* Ti3O5(OH)2 (C2/m): PBE+D3 lattice constant a 15.860 Å, lattice constant b 3.737 Å, lattice constant c 9.470 Å, cell angle β 98.60 degrees